According to HSE06 on r2SCAN geometries, a Ga atom (neighbours O at 1.82, 1.83, 1.85 and 1.88 Å; nearest metal Ga at 2.85 Å; 4.77 Å from the defect) at an O vacancy holding one H (charge 0; as H on metal; the missing O was bonded to 2 In and 1 Ga; nearest metals Ga at 1.7 Å, In at 2.7 Å, Zn at 3.3 Å, Ga at 3.3 Å and In at 3.4 Å) in a-InGaZnO₄ at a low density of 4.75 g/cm³ (remark: a learned potential made the glass) has a Ns↑ − Ns↓ in the atom's PAW sphere of 0.002 electrons, a p component of the local spin magnetization in the PAW sphere of 0.003 electrons and a d-orbital spin population in the atom's PAW sphere of 0.001 electrons.

At the harmonic transition-state theory on r2SCAN+rVV10//rev-vdW-DF2 level, the dissociation of adsorbed NH₃ to adsorbed NH₂ and H on Ru(0001) with 2.5 preadsorbed acetylacetonate ligands per nm² (1.59 nm² cell, acac: acetylacetonate) (remark: the same calculation in rev-vdW-DF2 missed its lab check on clean surfaces' barriers; the barrier may be too high, as the path starts above the reactants' lowest state) shows a log10 of the forward rate coefficient in s⁻¹ at 200 °C of -2.0, a log10 of the forward rate coefficient in s⁻¹ at 300 °C of 0.8, a log10 of the forward rate coefficient in s⁻¹ at 400 °C of 2.7, a log10 of the site-normalized backward rate constant in s⁻¹ at unit coverages, 300 °C of -1.5 and a log₁₀ of the reaction probability per gas-surface collision at 300 °C, without blocking by the layer of -4.2.

At the r2SCAN+rVV10 level, the reaction O-H* + Ru(EtCp)2 → O-Ru(EtCp)* + EtCpH (Ru(EtCp)2 = bis(ethylcyclopentadienyl)ruthenium) at a full inhibitor layer of (dimethylamino)trimethylsilane (bound by SiMe3(NMe2) + H* → SiC3H9* + C2H7N; 2.5 per nm²), less one molecule per cell, on disordered RuO2 layer on Ru(0001), with 3.8 OH per nm² (a model of ruthenium's native oxide) (1.57 nm² cell) (remark: not checked against measurements; an unconfirmed saddle; its electronic state is in doubt; one patch of a glass that a learned potential made) shows an ETS − E(separated reactants) of 1.71 eV, an activation energy Ea referenced to the adsorbed state of 2.62 eV and a transition-state energy difference between the inhibited and uninhibited surfaces (inhibited − uninhibited, each at its best site) of 1.43 eV.

At the scalar-relativistic r2SCAN level, the aluminum–titanium neutral-atom pair in isolation (energetically most favorable electronic state identified) shows an energy of the next electron configuration found above the lowest at 0.35 Å separation of 0.96 eV, an energy of the next electron configuration found above the lowest at 0.6 Å separation of 0.88 eV, an energy of the next electron configuration found above the lowest at 0.8 Å separation of 0.06 eV, an energy of the next electron configuration found above the lowest at 0.9 Å separation of 0.61 eV, an energy of the next electron configuration found above the lowest at 1 Å separation of 0.02 eV and an energy of the next electron configuration found above the lowest at 1.1 Å separation of 0.14 eV.

At the B2GP-PLYP-D3(BJ)//ωB97X-D3(BJ) level, gaseous Ru(CO)4(PH3) (name: tetracarbonyl(phosphine)ruthenium) (remark: not checked against measurements; the ion is at best metastable) shows an adiabatic electron affinity (EA_a) of 0.43 eV and an anion VDE of 1.65 eV.

At the HSE06 on r2SCAN geometries level, an O atom (bonded to 3 In and 1 Zn; 2.85 Å from the defect) at an O vacancy holding one H (charge +1; as H on metal; the missing O was bonded to 3 In; nearest metals In at 1.8 Å, In at 2.1 Å, In at 3.5 Å, In at 3.6 Å and In at 3.6 Å) in indium zinc oxide (amorphous, 2 In per 1 Zn) (remark: such values missed their lab check; a learned potential made the glass; includes a lasting rearrangement of the glass) shows a ¹⁷O quadrupole coupling C_Q (eQV_zz/h) of -2.92 MHz.

At the TASK on r2SCAN geometries level, ZnO (P63mc) with Mo on 6.25% of the Zn sites (2.6×10²¹ cm⁻³) (periodic array of neutral dopants, at the undoped r2SCAN lattice, no spin-orbit coupling) (remark: not checked against measurements; one dopant per cell can't show mixed charge states; dopant states pin the Fermi level, so the carrier count is an estimate) shows a number of free electrons per dopant atom of 0.71.

At the r²SCAN level, interstitial Ta in monoclinic HfO2 (P21/c) (charge +1) shows a Bader partial charge q on one hafnium atom lying 2.8 Å from the defect center of 2.55 e, a Hf Bader charge (mean of 2 atoms, 2.9 Å from defect centre) of 2.55 e, a Bader partial charge q on one oxygen atom lying 3.2 Å from the defect center of -1.36 e and a Hf Bader charge (mean of 2 atoms, 3.3 Å from defect centre) of 2.64 e.

At the rev-vdW-DF2 level, Br loss from SiBr₄* to give SiBr₃* and Br* on the Si-terminated (210) facet of TiSi (axis convention b < c < a) (remark: the saddle is mainly another motion than the bond's breaking) shows a Si–Br distance in the transition state, breaking bond of 2.31 Å, a modulus of the imaginary harmonic frequency of the transition structure on a rigid slab of 27 1/cm, a net QTAIM charge on the adsorbate in the transition state of -0.18 e and an E_ZPE(TS) − E_ZPE(IS) of -0.01 eV.

At the PBEsol ΔSCF on r2SCAN+rVV10 geometries level, a C atom (in a molecule with no bond to the surface; bonded to H, 2 C and Zr; one of 5 alike) of intact adsorbed ZrCp(NMe2)3 on am-SiO₂ with a surface concentration of 4.1 Si-CH₃ moieties per nm² (surface coverage 0.69 nm⁻²) (remark: its lab check passed, but had no case like this; one small patch, and a learned potential made the glass) shows a C 1s binding energy (referenced to the vacuum level of the adsorbate-free surface, calibrated to one measured line) of 289.03 eV.

According to r2SCAN+rVV10, tetragonal (P42/nmc) HfO2 with Si on 6.25% of the cation sites (clamped to the polar phase's (111) plane at -3% biaxial strain, in its own lowest orientation, one quasi-random Hf30Si2O64 cell) (remark: the tetragonal cell is distorted, and is tetragonal only on average) has a Z*(Si), mean of 3.91 e, a Z*(Hf), mean of 5.13 e and a Z*(O), mean of -2.53 e.

At the r2SCAN ΔSCF on r2SCAN+rVV10 geometries level, a C atom (in C8H23HfN4; bonded to 2 H and N, and to 3 W of the surface) of reacted Hf(NMe2)4 (split into C8H23HfN4 (on W) and H (on W)) on bare (110)-oriented tungsten surface (surface coverage 0.88 nm⁻²) (remark: its lab check passed, but had no case like this; other products may be lower) shows a C 1s binding energy (referenced to the Fermi level, calibrated to one measured line) of 285.46 eV.

According to PBEsol on r2SCAN geometries, the model's 2 Hf atoms bonded to five O and two Mo in the monoclinic HfO2(010) in a stack of monoclinic HfO2(010) between Mo(110) electrodes (remark: atoms' shifts narrowly missed their lab check; one small model of the interface; the shift's zero is unsure by a few tenths of an eV; the frozen core made Hf's shifts 21% too large in test molecules) has an average initial-state Hf 4f BE shift vs. the mean BE in m-HfO₂(010) at 3–5.5 Å from the metal of -0.26 eV, a min. initial-state Hf 4f BE shift vs. the mean line in m-HfO₂(010) at 3–5.5 Å from the metal of -0.32 eV and a highest initial-state ΔEB(Hf 4f) relative to the mean EB between 3 and 5.5 Å from the metal in monoclinic HfO₂(010) of -0.20 eV.

According to RPBE, Bi migration in bulk fcc Cu (remark: the same calculation in r2SCAN missed its lab check) has a substitutional bismuth energy relative to the most stable bismuth state there of 0.00 eV and an energy difference between the substitutional Bi–vacancy pair on Cu sites and the most stable state of Bi there of 0.49 eV.

According to RPBE on r2SCAN geometries, vacancy-assisted palladium migration in titanium disilicide (TiSi₂) (Fddd) (substitutional on the Si site, paired with a Si vacancy, a < b < c setting, chemical potentials limited by the elemental phases or spontaneous vacancy formation, competing compounds neglected) (remark: the same calculation in r2SCAN missed its lab check; an upper bound; diffusion in real samples may be far faster) has a diffusion activation energy at the equilibrium vacancy concentration under Ti-rich conditions of 1.93 eV and a diffusion activation energy at the equilibrium vacancy concentration under Si-rich conditions of 2.70 eV.

According to r2SCAN+rVV10, monoclinic (P21/c) HfO2 with Si on 12.5% of the cation sites (stress-free, one quasi-random Hf28Si4O64 cell) (remark: the monoclinic phase is strongly distorted) has an average Bader charge of Si of 3.31 e, an average Bader charge of Hf of 2.73 e and an average Bader charge of O of -1.40 e.